Simulation summary

At the transition-state theory on rev-vdW-DF2//r²SCAN+rVV10 level, the reaction OH* + tBuCOOH → O2CtBu* + H2O (tBuCOOH = pivalic acid) on amorphous HfO2 surface with an OH density of 6.7 nm⁻² (1.19 nm² cell, gas at 10 Pa) (remark: this method missed its lab check on sticking probabilities; an upper limit; no saddle was found; one patch of a glass that a learned potential made; other bonds change too; with estimated vibrations) shows a log10 of the net turnover frequency in s⁻¹ at 150 °C, neglecting competing reactions of 4.4, a log10 of the net turnover frequency in s⁻¹ at 250 °C, neglecting competing reactions of 4.4, a log10 of the net turnover frequency in s⁻¹ at 350 °C, neglecting competing reactions of 4.3 and a log10 of the net turnover frequency in s⁻¹ at 450 °C, neglecting competing reactions of 4.2.
According to DD-r²SCAN, an osmium atom occupying a gallium lattice site in IGZO (InGaZnO4) in P2/m, No. 10 (with its cations ordered, net spin 2 μB at charge +3 and 1 μB at charge +2) (remark: such values missed their lab check) has a ΔE_rel at q = +3, initial geometry q = +2 of 0.99 eV, a Huang–Rhys factor in charge state +3, starting from the geometry of charge state +2 of 26, an effective phonon energy ħΩ in charge state +3, along the +3/+2 configuration coordinate of 32 meV, a ΔE_rel at q = +2, initial geometry q = +3 of 0.98 eV, a Huang–Rhys factor in charge state +2, starting from the geometry of charge state +3 of 26 and an effective phonon energy ħΩ in charge state +2, along the +3/+2 configuration coordinate of 33 meV.
At the hybrid DFT (HSE06) level, a fluorine atom occupying a tellurium lattice site in rhombohedral germanium telluride shows a F–Ge nearest-neighbour bond length for charge +1 of 1.83 angstrom, an off-center displacement of F (charge state +1) of 0.84 angstrom, a F–Ge nearest-neighbour bond length for charge -1 of 1.86 angstrom and an off-center displacement of F (charge state -1) of 1.03 angstrom.
At the rev-vdW-DF2 level, CH3C on Rh(111) (remark: this method missed its lab check) shows a formation energy referenced to gas-phase CH4 and H2 of 0.84 eV.
At the r²SCAN-D4//ωB97X-D3(BJ) level, the gas-phase dissociation GeMe2(OH)2 → GeMe2(OH) + OH (remark: not checked against measurements) shows a ΔE_diss(0 K) of 4.43 eV.
At the DFT (r2SCAN) level, an O atom (bonded to 3 In; to 4 In without the defect; 3.90 Å from the defect) at an O vacancy holding one H (charge -1; as H on metal; the missing O was bonded to 2 In and 1 Ga; nearest metals Ga at 2.0 Å, In at 2.7 Å, In at 3.0 Å, In at 3.1 Å and In at 3.4 Å) in amorphous multicomponent oxide with In, Ga and Zn cations in a mole ratio of 10:1:1 (remark: not checked against measurements; a learned potential made the glass; it may ionize in a larger cell; metals trap two of the electrons, and in HSE06 such forms are almost never as stable as charge +1; includes a lasting rearrangement of the glass; without the cell's charged background, about 0.2 eV higher per unit of positive charge; with the core hole its sign may differ) shows an initial-state O 1s binding energy relative to the average for oxygen in the defect-free film of -0.46 eV and a change in the atom's initial-state O 1s binding energy on introducing the defect of -0.06 eV.
According to r²SCAN+rVV10, the reaction [C4H10O3P]* + Mo(CO)6 → [C4H10O3P]Mo(CO)5* + CO at a full inhibitor layer of butylphosphonic acid (bound by BuPO3H2 + OH* → PC4H10O3* + H2O; 3.4 per nm²), less one molecule per cell, on amorphous SiO2 surface with an OH density of 4.1 nm⁻² (1.45 nm² cell) (remark: an unconfirmed saddle; one patch of a glass that a learned potential made; the slab has a lower form) has a Mo–O distance between the reacting atoms in the transition state of 2.65 angstrom and a Mo–C distance between the reacting atoms in the transition state of 2.70 angstrom.
According to scalar-relativistic r²SCAN, an isolated K⁰–Sr⁰ atom pair (lowest electronic state found, positive if the Sr end is positive) has a dipole moment at a separation of 3.25 Å of -1.24 D, a dipole moment at a separation of 3.5 Å of -1.64 D, a dipole moment at a separation of 3.75 Å of -1.91 D and a dipole moment at a separation of 4 Å of -2.09 D.
At the r²SCAN+rVV10 with HSE06 band edges level, Co on Ga's site in zinc-blende GaSb in F-43m (in the growth that favours it most, with chemical potentials relative to the elements of -0.16 eV for Co and -0.26 eV for Ga) (remark: an unsure finite-size correction; not checked against measurements) shows a defect formation energy of the 0 charge state for E_F at the valence band edge of 1.49 eV, a defect formation energy of the -1 charge state for E_F at the valence band edge of 1.60 eV, a defect formation energy of the -2 charge state for E_F at the valence band edge of 2.55 eV, a defect formation energy of the -3 charge state for E_F at the valence band edge of 4.26 eV and a defect formation enthalpy with the Fermi energy at midgap of 1.16 eV.
At the rev-vdW-DF2//r²SCAN+rVV10 level, the reaction [C2H3O2]* + Ru(dmbd)(CO)3 → [C2H3O2]Ru(dmbd)(CO)2* + CO (Ru(dmbd)(CO)3 = tricarbonyl(2,3-dimethylbutadiene)ruthenium) at a full inhibitor layer of acetic acid (bound by AcOH → C2H3O2* + ½ H2; 6.7 per nm²) on Cu (111), bare (1.48 nm² cell) (remark: not checked against measurements) shows an E(adsorbed products) − E(separated reactants) of 1.17 eV and an E(separated products) − E(separated reactants) of 1.29 eV.
At the transition-state theory on optB88-vdW//r²SCAN+rVV10 level, the reaction [C2H5O]* + HfCl4 → Cl* + [C2H5O]HfCl3* at a full inhibitor layer of ethanol (bound by EtOH → C2H5O* + ½ H2; 5.7 per nm²), less one molecule per cell, on Ru (0001), bare (1.57 nm² cell, gas at 10 Pa) (remark: not checked against measurements; an unconfirmed saddle; with estimated vibrations) shows a log10(k_rev/s⁻¹) at 250 °C of 11.2 and a log10 of the reactive sticking probability at 250 °C of 0.0.
According to DFT (LDA), polar o-Hf0.5Zr0.5O2 with 12.5% of the cations replaced by Dy and 3.12% of the O sites left vacant as compensation (stress-free, one quasi-random Hf14Zr14Dy4O62 cell, single domain, axis 1 the long one and 3 along the polarization as counted from fluorite) (remark: not checked against measurements) has a d31 of 4.1 pm/V, a d32 of -3.7 pm/V, a d15 of 4.8 pm/V and a d24 of 14.0 pm/V.
At the ωB97M-V/SMD//B3LYP-D4 level, the oxidation of the Si–C bond in low-k OSG (modeled as a Si(OSiH3)3-CH3 cluster) by H2O2 in water (3 further explicit waters, etchant at 1 mol/L, multistep oxidation) (remark: this method missed its lab check) shows a ΔG_RC relative to isolated reactants (T = 25 °C) of 34.2 kJ mol⁻¹, a ΔG of the adduct intermediate with respect to the separate reactants at 25 °C of 110.5 kJ mol⁻¹ and a relative Gibbs energy of the post-reaction complex (25 °C, separated reactants as zero) of -306.2 kJ mol⁻¹.
According to HSE06-D3//r²SCAN+rVV10, N2O adsorbed on bare Cu2O(111) (coverage 0.81 per nm², intact) (remark: distant slab atoms move, so it may depend on the cell's size; the surface is metastable, as it has a lower form) has a binding energy to the surface (negative if bound) of -0.71 eV.
At the ωB97X-D3(BJ) level, the transition state of the gas-phase protolysis Mo(N(CH3)2)4 + CH3OH → Mo(N(CH3)2)3(CH3O) + HN(CH3)2 (singlet path) shows a forming H–N bond length of 1.24 angstrom and a H–N Mayer bond order (forming bond) of 0.48.
According to DFT (r2SCAN), a Zn atom (bonded to 4 O; 3.86 Å from the defect) at an O vacancy holding one H (charge +1; as H on metal; the missing O was bonded to 3 Ga; nearest metals Ga at 1.9 Å, Ga at 2.3 Å, Ga at 2.3 Å, Zn at 2.5 Å and Ga at 3.4 Å) in amorphous multicomponent oxide with In, Ga and Zn cations in a mole ratio of 1:2:1 (remark: such values missed their lab check; a learned potential made the glass) has a ⁶⁷Zn NQCC (C_Q) of 26.4 MHz and a quadrupolar asymmetry parameter η_Q of 0.69.
According to DD-PBE0 on r²SCAN geometries, an extra Ga atom in hydrogenated amorphous silicon carbide (SiC:H) with 42% H (charge 0, mean over cells) (remark: not checked against measurements; the glass is a bond-switching model; charge or spin leaves the guest in some cells) has an effective migration barrier over 10 Å, measured from the lowest site of 2.14 eV.
According to CCSD(T)//ωB97X-D3(BJ), the gas-phase reaction SiCl(CH3)3 + cyclo[NHSiH2NHSiH2] → Si(CH3)3(NHSiH2NHSiH2Cl) (second reactant: a molecular model of a silazane ring of two Si; surface modeled: silicon nitride) (remark: not checked against measurements; a structure keeps a stray imaginary mode) has a molar reaction enthalpy Δ_rH at T = 298 K of -95.6 kJ mol⁻¹.
At the TASK on r²SCAN geometries level, SiGe (F-43m) with Bi on 3.12% of the Ge sites (7.3×10²⁰ cm⁻³) (ordered alloy, periodic array of neutral dopants, at the undoped r2SCAN lattice, no spin-orbit coupling) (remark: not checked against measurements) shows a Fermi level position above the CBM (pristine host, same electron density, compensating jellium) of 0.239 eV.
At the r²SCAN+rVV10 level, interstitial Mo inside the layer in free-standing monolayer MoSSe (Janus 2H) (remark: the same atoms are lower as another defect; such values missed their lab check) shows a (2+/1+) double donor level above the valence band of -0.71 eV, a (2+/1+) double donor level below the conduction band of 2.38 eV, a position of the +2/+1 defect transition level relative to E_vac of -6.59 eV, a (1+/0) donor level above the valence band of 0.18 eV, a (1+/0) donor level below the conduction band of 1.49 eV and a position of the +1/0 defect transition level relative to E_vac of -5.70 eV.
At the PBE0-D3(BJ)/SMD//B3LYP-D4 level, Al–O bond scission in Al(OH)F(H2O)-OAl(OH)2(H2O), a molecular model of Al2O3, via acidic hydrolysis with H3O⁺ in water (3 further explicit waters, etchant at 1 mol/L, hydrolysis) (remark: this method missed its lab check; the change with temperature is unreliable; the metal has fewer neighbors than in many solids, so may react far more easily than its film; the metal may hold too few waters; ωB97M-V's barriers on metals are below measured ones; forms with a further bridge, which can be much lower, were left out) shows a log10(k_Eyring/s⁻¹) per bond at 80 °C with 1 mol/L etchant of 4.2 and a log10(k_Eyring/s⁻¹) per bond at 160 °C with 1 mol/L etchant of 5.4.
At the r²SCAN + SOC level, BaAuSn3 in I4mm (r2SCAN structure) shows a ballistic conductance per unit area across the (001) plane of 0.117 ×10¹⁵ S/m², a ballistic conductance per unit area across the (100) plane of 0.340 ×10¹⁵ S/m², a ballistic conductance per unit area across the (110) plane of 0.329 ×10¹⁵ S/m², a ballistic conductance per unit area across the (101) plane of 0.314 ×10¹⁵ S/m² and a ballistic conductance per unit area across the (111) plane of 0.318 ×10¹⁵ S/m².
At the r²SCAN-D4//ωB97X-D3(BJ) level, the gas-phase ion-pair formation e⁻ + PH(OMe) → PH⁻ + OCH3⁺ (rearranged) + e⁻ (remark: not checked against measurements) shows a thermochemical threshold E_th(0 K) of 9.61 eV.
At the scalar-relativistic ωB97M-V level, an isolated Br⁰–Os⁰ atom pair (lowest electronic state found, relative to the separate atoms) (remark: not checked against measurements; lacks spin-orbit coupling, which matters here) shows a potential energy of interaction with the atoms 1.8 Å apart of 2.008 eV, a potential energy of interaction with the atoms 2 Å apart of -1.577 eV and a potential energy of interaction with the atoms 2.2 Å apart of -2.648 eV.